Relaxed structures from a DFT study of Al on C's site next to Mg on C's site in C (Fd-3m)

They can include metastable forms and reference structures, such as a clean host or a free molecule. Learned potentials proposed many of the starting structures, and made any amorphous part.

A periodic cell (AlC254Mg, charge +1, net moment 2 μB), relaxed in HSE06:
256
Lattice="-7.0907 7.0907 7.0907 7.0907 -7.0907 7.0907 7.0907 7.0907 -7.0907" pbc="T T T"
C 6.201 6.198 -6.195
C 7.09 5.316 -5.314
C 5.316 7.09 -5.312
C 6.203 4.43 -4.43
C 4.432 6.205 -4.429
C 3.55 3.548 -3.547
C 7.086 3.545 -3.545
C 5.318 5.318 -3.546
C 3.549 7.096 -3.545
C 2.669 2.666 -2.657
C 4.434 4.43 -2.662
C 7.967 4.436 -2.657
C 2.668 6.214 -2.661
C 6.202 6.205 -2.662
C 4.433 7.979 -2.661
C 2.66 9.748 -2.66
C 9.715 2.669 -2.636
C 3.55 1.774 -1.772
C 7.083 1.772 -1.771
C 5.318 3.541 -1.778
C 1.792 3.563 -1.769
C 8.835 3.551 -1.752
C 3.55 5.318 -1.78
C 7.085 5.318 -1.776
C 5.318 7.09 -1.779
C 3.545 8.863 -1.776
C 1.774 10.632 -1.772
C 10.578 1.768 -1.73
C 2.668 0.889 -0.879
C 6.201 0.888 -0.887
C 9.712 0.888 -0.854
C 4.433 2.659 -0.886
C 7.961 2.657 -0.875
C 2.668 4.438 -0.884
C 6.201 4.422 -0.896
C 0.888 6.213 -0.884
C 4.433 6.194 -0.902
C 2.654 7.976 -0.896
C 0.932 2.688 -0.839
C 0.006 -0.006 0.015
C 3.549 0 0.002
C 7.086 0.005 0.001
C 10.618 -0.003 0.02
C 1.794 1.777 0.022
C 5.316 1.772 0.001
C 8.842 1.772 0.019
C 3.549 3.545 0.002
C 7.082 3.54 0.001
C 0.002 3.563 0.02
C 1.771 5.318 0
C 5.318 5.299 -0.02
C 3.539 7.07 -0.028
C 1.754 8.862 -0.018
C -0.001 10.632 0.002
C 6.202 6.173 0.85
C 2.661 -0.887 0.889
C 6.205 -0.876 0.883
C 9.743 -0.888 0.897
C 0.892 0.889 0.896
C 4.432 0.887 0.888
C 7.967 0.889 0.897
C 11.515 0.885 0.898
C -0.886 2.666 0.898
C 2.67 2.66 0.898
C 6.2 2.656 0.888
C 9.745 2.658 0.892
C 0.887 4.438 0.897
C 4.432 4.427 0.883
C 7.978 4.422 0.881
C -0.89 6.214 0.897
C 2.654 6.199 0.882
C 0.876 7.976 0.883
C 4.421 7.955 0.853
C -0.888 9.748 0.888
C 2.647 9.741 0.875
C 0.887 11.52 0.889
C 5.322 7.049 1.716
C 3.426 8.749 1.654
C 3.549 -1.772 1.778
C 10.636 -1.774 1.777
C 7.111 -1.745 1.767
C 1.774 0 1.777
C 5.318 0.004 1.773
C 8.863 0.008 1.778
C 0 1.774 1.778
C 3.55 1.773 1.778
C 7.084 1.773 1.778
C 10.633 1.775 1.779
C -1.775 3.548 1.779
C 1.773 3.545 1.777
C 5.315 3.54 1.771
C 8.864 3.541 1.774
C -0.009 5.318 1.778
C 3.541 5.311 1.769
C 7.093 5.298 1.756
C -1.773 7.096 1.778
C 1.744 7.07 1.767
C -0.004 8.863 1.773
C -1.773 10.631 1.778
C 1.772 10.632 1.778
C 6.226 -2.625 2.65
C 2.624 7.955 2.65
C 9.754 -2.655 2.661
C 2.647 -2.647 2.669
C 0.878 -0.879 2.661
C 4.431 -0.881 2.659
C 7.987 -0.87 2.661
C -0.889 0.888 2.662
C 2.66 0.887 2.661
C 6.202 0.889 2.661
C 9.751 0.89 2.662
C -2.658 2.658 2.662
C 0.885 2.659 2.662
C 4.432 2.657 2.661
C 7.976 2.657 2.66
C -0.891 4.43 2.662
C 2.654 4.427 2.661
C 6.205 4.421 2.653
C -2.658 6.205 2.66
C 0.87 6.194 2.661
C 4.425 6.196 2.653
C -0.89 7.979 2.661
C -2.657 9.748 2.661
C 0.881 9.75 2.659
C 1.754 -1.754 3.547
C 5.317 -1.758 3.546
C 8.882 -1.752 3.546
C -0.005 0.004 3.545
C 3.545 0.004 3.546
C 7.091 0.007 3.546
C -1.773 1.773 3.546
C 1.772 1.772 3.545
C 5.317 1.773 3.546
C 8.863 1.774 3.547
C -3.541 3.541 3.546
C -0.006 3.541 3.546
C 3.542 3.54 3.544
C 7.09 3.54 3.545
C -1.775 5.318 3.547
C 1.751 5.299 3.546
C 5.307 5.299 3.535
C -3.541 7.09 3.545
C -0.007 7.09 3.546
C -1.773 8.864 3.546
C 1.757 8.864 3.546
C 7.132 -3.488 3.55
C 3.488 7.049 3.55
C 3.426 -3.426 3.66
C 8.008 -2.622 4.431
C 2.654 -0.876 4.433
C 6.206 -0.877 4.434
C 0.885 0.888 4.429
C 4.433 0.889 4.43
C 7.975 0.89 4.431
C -0.889 2.657 4.43
C 2.66 2.656 4.428
C 6.202 2.657 4.431
C -2.658 4.43 4.431
C 0.876 4.422 4.429
C 4.424 4.421 4.434
C 7.983 4.423 4.43
C 6.2 6.147 4.428
C -4.423 6.198 4.43
C -0.89 6.205 4.431
C 2.621 6.173 4.431
C -2.658 7.979 4.431
C 0.876 7.975 4.434
C -0.89 9.748 4.43
C 6.283 -4.245 4.512
C 4.421 -2.625 4.455
C 4.244 7.898 4.512
C 7.095 -1.756 5.324
C 3.539 -1.745 5.339
C 1.772 0.005 5.315
C 5.318 0.007 5.32
C 8.863 0.004 5.314
C 0 1.772 5.312
C 3.549 1.773 5.313
C 7.086 1.774 5.315
C -1.773 3.545 5.315
C 1.772 3.54 5.311
C 5.316 3.54 5.319
C -3.542 5.316 5.319
C -0.005 5.318 5.314
C 3.527 5.298 5.321
C 7.096 5.304 5.325
C -5.305 7.084 5.325
C -1.774 7.095 5.315
C 1.755 7.085 5.324
C 7.167 -5.242 5.395
C 5.322 -3.488 5.36
C 5.241 7.014 5.395
C 4.425 -4.425 6.213
C 2.654 -2.654 6.211
C 6.202 -2.622 6.237
C 0.888 -0.888 6.196
C 4.433 -0.87 6.216
C -0.885 0.885 6.195
C 2.668 0.889 6.195
C 6.202 0.89 6.204
C -2.66 2.659 6.2
C 0.896 2.657 6.189
C 4.432 2.657 6.205
C 7.969 2.657 6.197
C -4.43 4.429 6.206
C -0.886 4.436 6.195
C 2.652 4.422 6.206
C 6.201 4.423 6.211
C -6.204 6.203 6.206
C -2.658 6.212 6.197
C 0.877 6.203 6.207
C 6.2 -6.2 6.263
C 4.402 6.158 6.251
C 5.307 -5.308 7.111
C 3.541 -3.541 7.098
C 1.771 -1.772 7.091
C 5.318 -1.752 7.11
C 0.005 -0.005 7.075
C 3.55 0.008 7.092
C 7.085 0.004 7.091
C -1.774 1.773 7.077
C 1.791 1.772 7.07
C 5.318 1.774 7.091
C -3.542 3.541 7.091
C 3.546 3.541 7.092
C 0.02 3.551 7.063
C -5.316 5.315 7.094
C -1.772 5.336 7.073
C 1.772 5.319 7.091
C 5.313 5.297 7.113
C 0.917 0.888 7.94
C -0.864 2.669 7.943
C 4.432 -2.655 7.983
C 2.668 -0.888 7.971
C 4.434 0.89 7.979
C 2.663 2.658 7.973
C -2.651 4.443 7.966
C 0.892 4.436 7.973
C 4.43 4.42 7.989
C -1.659 3.664 8.745
C 1.792 -0.003 8.847
C 0.041 1.768 8.807
C 3.549 -1.774 8.865
C 3.55 1.775 8.862
C 1.779 3.55 8.86
C -0.807 0.807 9.564
C 2.67 -2.67 9.749
C 0.932 -0.933 9.721
C 2.669 0.885 9.743
C 0.894 2.666 9.744
Mg -2.354 2.353 10.056
C 1.794 -1.794 10.632
C 0.076 -0.077 10.56
C 1.792 1.783 10.626
Al -1.133 1.132 11.277
C 0.943 0.891 11.519

A periodic cell (AlC254Mg, charge -1), relaxed in r2SCAN:
256
Lattice="-7.1201 7.1201 7.1201 7.1201 -7.1201 7.1201 7.1201 7.1201 -7.1201" pbc="T T T"
C 5.336 7.109 -5.331
C 4.445 6.223 -4.445
C 7.888 6.169 -4.391
C 6.187 8.013 -4.371
C 4.431 9.789 -4.429
C 5.331 5.33 -3.552
C 8.869 5.347 -3.569
C 3.554 7.117 -3.554
C 7.076 7.093 -3.512
C 5.302 8.894 -3.515
C 9.787 2.672 -2.673
C 4.45 4.447 -2.669
C 8.01 4.442 -2.664
C 2.669 6.23 -2.669
C 6.204 6.226 -2.634
C 4.427 8.008 -2.643
C 5.351 3.559 -1.781
C 8.897 3.556 -1.778
C 3.566 5.347 -1.779
C 7.117 5.335 -1.77
C 1.778 7.118 -1.778
C 5.324 7.117 -1.757
C 3.548 8.893 -1.767
C 0.986 2.729 -0.951
C 4.472 2.675 -0.897
C 8.014 2.667 -0.889
C 11.563 2.668 -0.89
C 6.237 4.449 -0.886
C 2.691 4.467 -0.891
C 0.891 6.23 -0.889
C 4.448 6.235 -0.878
C 2.664 8.007 -0.882
C 6.228 8.009 -0.881
C 4.448 9.784 -0.883
C 2.672 11.533 -0.916
C 2.018 1.83 -0.053
C 7.123 0 0.003
C 5.351 1.779 -0.001
C 8.9 1.777 0.001
C 12.414 1.766 0.012
C 0.012 3.604 0.012
C 3.605 3.595 0.004
C 7.125 3.557 0.001
C 10.675 3.563 0.001
C 1.788 5.347 0.001
C 5.352 5.35 0.005
C 0.001 7.118 0.001
C 3.557 7.12 0.008
C 1.777 8.895 0.003
C 5.341 8.897 0.005
C 3.563 10.668 -0.003
C 1.805 12.41 -0.043
Mg 0.25 1.528 0.25
C 6.232 -0.891 0.89
C 9.785 -0.895 0.894
C 4.464 0.889 0.889
C 8.011 0.888 0.89
C 11.555 0.875 0.903
C 2.749 2.711 0.885
C 6.239 2.67 0.889
C 9.788 2.667 0.891
C 8.014 4.448 0.888
C 0.902 4.462 0.903
C 4.477 4.471 0.89
C -0.89 6.23 0.891
C 2.672 6.233 0.894
C 6.238 6.234 0.891
C 0.89 8.007 0.89
C 4.45 8.01 0.894
C 2.669 9.786 0.89
C 0.889 11.554 0.889
C -0.952 2.729 0.987
Al 1.514 0.264 1.514
C 7.119 -1.781 1.78
C 5.341 0 1.778
C 8.898 -0.002 1.78
C 3.608 1.821 1.805
C 7.123 1.775 1.778
C 10.671 1.777 1.788
C 1.788 3.562 1.789
C 5.363 3.574 1.781
C 8.9 3.556 1.779
C 0.001 5.347 1.788
C 3.566 5.344 1.781
C 7.127 5.341 1.778
C -1.779 7.118 1.779
C 1.78 7.12 1.78
C 5.341 7.119 1.78
C 0.003 8.895 1.778
C 3.558 8.899 1.78
C 1.777 10.677 1.778
C -0.044 12.41 1.805
C -0.053 1.831 2.018
C 2.657 -2.656 2.657
C 6.226 -2.669 2.668
C 4.433 -0.879 2.657
C 8.009 -0.889 2.667
C 6.232 0.887 2.669
C 9.785 0.884 2.673
C 2.729 1.01 2.729
C 0.885 2.711 2.75
C 4.485 2.694 2.673
C 8.01 2.66 2.664
C 6.242 4.45 2.663
C 9.787 4.447 2.669
C -0.891 4.467 2.691
C 2.675 4.453 2.676
C -2.67 6.23 2.669
C 0.894 6.233 2.673
C 4.45 6.229 2.668
C -0.882 8.007 2.664
C 2.667 8.009 2.667
C 6.23 8.007 2.668
C 0.89 9.786 2.669
C 4.446 9.792 2.668
C -0.916 11.533 2.673
C 7.125 3.545 3.548
C -1.768 8.893 3.548
C 3.553 -3.552 3.553
C 5.33 -1.775 3.553
C 8.9 -1.775 3.553
C 3.551 0.029 3.551
C 7.119 -0.002 3.559
C 1.805 1.821 3.608
C 5.35 1.781 3.563
C 8.898 1.77 3.557
C 0.003 3.595 3.605
C 3.568 3.567 3.568
C 10.671 3.557 3.566
C -1.779 5.347 3.566
C 1.781 5.344 3.566
C 5.341 5.332 3.551
C 8.901 5.332 3.554
C -3.554 7.117 3.554
C 0.007 7.12 3.557
C 3.552 7.118 3.553
C 7.121 7.11 3.551
C 1.78 8.899 3.559
C 5.335 8.897 3.555
C -0.003 10.668 3.563
C 4.445 -2.668 4.446
C 8.016 -2.657 4.435
C 2.657 -0.879 4.434
C 6.226 -0.89 4.447
C 8.008 0.884 4.45
C 6.234 2.661 4.449
C 9.783 2.656 4.448
C 8.009 4.421 4.427
C -4.445 6.223 4.445
C -0.878 6.235 4.448
C 6.229 6.207 4.431
C -2.643 8.008 4.427
C 0.893 8.01 4.45
C 4.434 8.002 4.435
C -4.429 9.789 4.431
C -0.883 9.784 4.449
C 0.889 0.889 4.464
C 4.456 0.888 4.456
C -0.897 2.675 4.473
C 2.672 2.694 4.486
C -2.669 4.447 4.451
C 4.451 4.448 4.451
C 0.889 4.471 4.477
C 2.667 6.229 4.451
C 5.341 -3.564 5.342
C 8.931 -3.527 5.305
C 3.553 -1.775 5.33
C 7.121 -1.777 5.335
C 1.777 0 5.341
C 5.342 0.001 5.342
C 3.563 1.781 5.35
C 7.121 1.773 5.341
C 5.338 3.547 5.339
C 8.901 3.535 5.324
C -3.552 5.33 5.331
C 3.551 5.332 5.342
C 7.123 5.293 5.303
C -5.332 7.109 5.336
C -1.757 7.117 5.324
C 1.78 7.119 5.342
C 5.305 7.086 5.305
C -3.515 8.894 5.303
C 0.005 8.897 5.341
C 3.555 8.897 5.335
C -0.002 1.779 5.351
C -1.782 3.559 5.351
C 1.781 3.574 5.363
C 0.005 5.35 5.353
C 2.667 -2.669 6.226
C 6.23 -2.665 6.23
C 0.89 -0.891 6.232
C 4.446 -0.89 6.226
C 2.669 0.887 6.232
C 6.231 0.884 6.231
C 0.889 2.67 6.239
C 4.448 2.661 6.234
C 8.009 2.659 6.228
C -0.886 4.449 6.237
C 2.663 4.45 6.242
C 6.223 4.425 6.223
C 8.005 6.148 6.187
C -2.635 6.226 6.204
C 0.89 6.234 6.238
C 4.431 6.207 6.229
C 6.169 7.911 6.169
C -4.371 8.013 6.187
C -0.881 8.009 6.228
C 2.668 8.007 6.231
C 1.78 -1.781 7.119
C 5.335 -1.777 7.122
C 0.003 0 7.123
C 3.558 -0.002 7.119
C 1.777 1.775 7.123
C 5.341 1.773 7.121
C 3.548 3.545 7.125
C 7.118 3.547 7.119
C 0.001 3.557 7.125
C -1.77 5.335 7.117
C 1.778 5.341 7.128
C 5.302 5.293 7.124
C 7.067 6.88 7.068
C -3.512 7.093 7.077
C 3.551 7.11 7.121
C -4.391 6.169 7.888
C 4.434 -2.657 8.016
C 2.667 -0.889 8.009
C 0.89 0.888 8.011
C 4.45 0.884 8.009
C -0.889 2.667 8.014
C 2.664 2.66 8.011
C 6.228 2.659 8.009
C -2.664 4.442 8.01
C 0.888 4.448 8.014
C 4.427 4.421 8.01
C 6.187 6.148 8.005
C 5.305 -3.527 8.932
C 3.552 -1.775 8.9
C 1.78 -0.002 8.898
C 0.001 1.777 8.9
C 3.557 1.77 8.898
C 5.324 3.535 8.901
C -1.778 3.556 8.897
C 1.778 3.556 8.9
C -3.569 5.347 8.869
C 3.554 5.332 8.901
C 0.894 -0.895 9.785
C 2.672 0.884 9.785
C 0.891 2.667 9.788
C 4.448 2.656 9.783
C 2.669 4.447 9.788
C 1.788 1.777 10.672
C 0.001 3.563 10.675
C 3.566 3.557 10.671
C 0.902 0.875 11.556
C -0.89 2.668 11.563
C 0.012 1.766 12.414

A periodic cell (AlC254Mg, charge -1), relaxed in HSE06:
256
Lattice="-7.0907 7.0907 7.0907 7.0907 -7.0907 7.0907 7.0907 7.0907 -7.0907" pbc="T T T"
C 7.093 7.064 -7.054
C 6.205 6.188 -6.181
C 7.084 5.316 -5.305
C 5.317 7.089 -5.308
C 6.202 4.429 -4.423
C 4.432 6.205 -4.426
C 3.547 3.545 -3.544
C 7.086 3.548 -3.541
C 5.316 5.318 -3.541
C 3.546 7.092 -3.541
C 6.202 2.659 -2.658
C 4.43 4.43 -2.658
C 7.971 4.438 -2.657
C 2.661 6.207 -2.661
C 6.202 6.206 -2.658
C 4.432 7.978 -2.658
C 2.66 9.748 -2.658
C 9.746 2.668 -2.649
C 3.547 1.773 -1.773
C 7.086 1.777 -1.77
C 5.317 3.543 -1.775
C 8.857 3.551 -1.766
C 3.541 5.315 -1.774
C 7.089 5.319 -1.774
C 5.318 7.091 -1.774
C 3.545 8.864 -1.774
C 10.591 1.77 -1.692
C 2.668 0.884 -0.883
C 6.202 0.894 -0.889
C 4.43 2.659 -0.887
C 7.971 2.66 -0.88
C 2.649 4.425 -0.893
C 6.204 4.424 -0.893
C 4.433 6.2 -0.89
C 2.654 7.979 -0.89
C 13.318 0.842 -0.837
C 9.711 0.889 -0.84
C 11.478 2.683 -0.837
C 3.549 0.007 -0.001
C 7.084 0.013 -0.002
C 10.629 -0.007 0.022
C 1.778 1.773 0.007
C 5.316 1.777 0
C 8.84 1.773 0.028
C 12.407 1.771 0.013
C 3.541 3.543 -0.003
C 7.089 3.543 0.001
C 10.609 3.548 0.037
C 1.768 5.314 -0.004
C 5.323 5.303 -0.015
C 3.545 7.091 -0.005
C 1.757 8.869 -0.015
C 4.443 7.989 0.845
C 2.657 -0.875 0.885
C 6.205 -0.863 0.871
C 9.748 -0.888 0.898
C 0.889 0.884 0.896
C 4.432 0.892 0.888
C 7.964 0.891 0.9
C 11.52 0.885 0.898
C 2.661 2.656 0.889
C 6.202 2.659 0.889
C 9.733 2.66 0.91
C 0.879 4.425 0.878
C 4.433 4.427 0.883
C 7.982 4.423 0.888
C -0.89 6.207 0.889
C 2.66 6.206 0.888
C 6.236 6.169 0.851
C 0.881 7.979 0.883
C -0.887 9.748 0.889
C 2.623 9.782 0.851
C 0.877 11.528 0.888
C 7.093 -1.737 1.747
C 5.412 7.031 1.714
C 3.485 8.958 1.714
C 3.538 -1.751 1.766
C 10.64 -1.774 1.78
C 1.771 0.007 1.778
C 5.317 0.009 1.771
C 8.862 0.004 1.78
C -0.001 1.773 1.775
C 3.546 1.776 1.775
C 7.084 1.773 1.782
C 10.633 1.772 1.782
C -1.773 3.545 1.775
C 1.769 3.543 1.769
C 5.318 3.544 1.774
C 8.861 3.539 1.786
C -0.003 5.315 1.769
C 3.545 5.312 1.773
C 7.111 5.299 1.772
C -1.77 7.092 1.775
C 1.766 7.091 1.773
C -0.002 8.864 1.774
C -1.773 10.63 1.782
C 1.753 10.657 1.772
C 6.227 -2.611 2.615
C 9.759 -2.656 2.657
C 2.62 -2.614 2.663
C 0.874 -0.873 2.664
C 4.43 -0.876 2.658
C 7.979 -0.877 2.657
C -0.889 0.889 2.663
C 2.659 0.892 2.661
C 6.201 0.889 2.663
C 9.75 0.887 2.665
C -2.657 2.657 2.663
C 0.884 2.659 2.659
C 4.432 2.659 2.661
C 7.974 2.657 2.667
C -0.887 4.43 2.659
C 2.654 4.427 2.661
C 6.211 4.424 2.661
C -2.654 6.205 2.661
C 0.881 6.2 2.661
C 4.443 6.162 2.671
C -0.887 7.978 2.661
C 2.616 7.989 2.671
C -2.657 9.747 2.663
C 0.878 9.757 2.661
Mg 4.685 8.231 2.914
C 3.5 -3.466 3.543
C 5.316 -1.76 3.544
C 8.869 -1.766 3.546
C 1.749 -1.745 3.546
C -0.007 0.009 3.547
C 3.543 0.009 3.545
C 7.089 0.002 3.546
C -1.773 1.773 3.547
C 1.772 1.777 3.544
C 5.318 1.774 3.546
C 8.863 1.771 3.55
C -3.538 3.539 3.547
C -0.003 3.543 3.545
C 3.545 3.544 3.547
C -1.769 5.318 3.544
C -3.537 7.089 3.545
C -0.002 7.091 3.547
C -1.772 8.864 3.546
C 7.093 3.541 3.55
C 1.757 5.303 3.552
C 5.33 5.304 3.559
C 3.485 7.031 3.64
C 1.758 8.876 3.559
C 7.969 -2.667 4.403
C 2.642 -0.863 4.433
C 6.201 -0.886 4.43
C 0.883 0.894 4.43
C 4.434 0.889 4.43
C 7.975 0.885 4.433
C -0.887 2.659 4.431
C 2.66 2.659 4.431
C 6.204 2.657 4.432
C -2.652 4.429 4.43
C 0.878 4.424 4.432
C 4.432 4.424 4.44
C 7.982 4.426 4.433
C -4.409 6.188 4.433
C -0.887 6.206 4.431
C 6.213 6.201 4.441
C -2.657 7.98 4.43
C 0.878 7.978 4.44
C 4.387 -2.611 4.456
C 2.623 6.169 4.464
C 4.373 7.919 4.671
C 8.847 -3.558 5.306
C 7.078 -1.789 5.306
C 3.518 -1.737 5.322
C 1.77 0.013 5.312
C 5.318 0.002 5.318
C 8.86 -0.004 5.317
C 0.002 1.777 5.314
C 3.553 1.773 5.312
C 7.087 1.772 5.316
C -1.769 3.548 5.314
C 1.773 3.543 5.318
C 5.322 3.541 5.321
C 8.863 3.544 5.316
C -3.533 5.316 5.312
C -0.003 5.319 5.318
C 3.544 5.299 5.339
C 7.096 5.313 5.324
C -5.283 7.064 5.322
C -1.773 7.099 5.312
C 1.753 7.09 5.339
C 5.193 -3.484 5.38
C 5.314 7.046 5.398
C 7.969 -4.461 6.197
C 2.65 -2.651 6.213
C 6.174 -2.666 6.197
C 0.892 -0.885 6.196
C 4.428 -0.877 6.208
C 7.97 -0.896 6.198
C -0.879 0.888 6.197
C 2.671 0.891 6.193
C 6.204 0.885 6.204
C -2.658 2.667 6.197
C 0.892 2.66 6.2
C 4.439 2.657 6.202
C 7.969 2.659 6.197
C -4.431 4.438 6.196
C -0.886 4.438 6.2
C 2.66 4.423 6.211
C 6.205 4.426 6.211
C -6.197 6.196 6.213
C -2.655 6.217 6.193
C 0.877 6.206 6.211
C 4.434 6.166 6.25
C 7.078 -3.558 7.075
C 1.772 -1.771 7.093
C 5.317 -1.766 7.098
C 0.02 -0.001 7.073
C 3.552 0.004 7.09
C 7.088 -0.004 7.088
C -1.761 1.785 7.078
C 1.799 1.773 7.068
C 5.321 1.771 7.091
C 3.557 3.539 7.089
C 7.088 3.544 7.092
C -3.547 3.566 7.073
C 0.005 3.551 7.086
C -5.317 5.318 7.093
C -1.773 5.345 7.068
C 1.774 5.32 7.092
C 5.318 5.295 7.119
C 0.931 0.889 7.939
C -2.657 4.477 7.939
C 6.201 -4.434 7.978
C 4.428 -2.656 7.987
C 2.669 -0.888 7.976
C 4.436 0.887 7.978
C -0.878 2.668 7.974
C 2.681 2.66 7.962
C 0.894 4.44 7.969
C 4.436 4.42 7.99
C 0.079 1.77 8.819
C 1.808 3.548 8.837
C -1.776 3.625 8.819
C 3.552 -1.774 8.868
C 1.794 -0.007 8.857
C 3.554 1.772 8.862
C -0.649 0.828 9.692
C 2.669 0.885 9.749
C 0.934 2.683 9.706
C -2.718 2.897 9.692
C 2.671 -2.671 9.755
C 0.931 -0.924 9.753
C 0.061 3.607 10.512
C 1.799 -1.796 10.637
C 0.079 -0.045 10.633
C 1.785 1.771 10.635
Al -1.151 2.395 11.259
C 0.934 0.842 11.546
C 2.659 2.657 11.521
C 0.061 1.648 12.471
